DFT results

* ZnTe (F-43m): HSE06 hybrid DFT calculated lowest direct band-gap energy E_dir 2.280 eV; vs measured: band gap = 2.3 eV (zincblende)